DFT results

We ran mBEEF on ordered SnTe0.5Se0.5 in P4/mmm (remark: doubtful: the cell and its end members may not have kept one structure) and found that its E_mix (ref. SnTe and SnSe, both Fm-3m) is 30.14 meV atom⁻¹.

When ordered SnTe0.25Se0.75 in Pm-3m is calculated with r²SCAN (remark: doubtful: the cell and its end members may not have kept one structure), the E_mix (ref. SnTe and SnSe, both Fm-3m) is 25.76 meV atom⁻¹.